Calculated properties

| Crystal | Case | Theory | Remark | Isotropic component of the aluminum-27 hyperfine interaction [MHz] | Axial part b of the aluminum-27 hyperfine interaction (A∥ = A_iso + 2b) [MHz] |
|---|---|---|---|---|---|
| wurtzite aluminum nitride | gold dopant on an aluminum site, charge 0, spin 1, about C1 symmetry, nucleus: Al with 4 N at 1.87 to 1.90 Å, 3.14 Å from the atom with the most spin | r2SCAN on HSE06 geometries | the isotropic part lacks core polarization | -6.20 | 0.29 |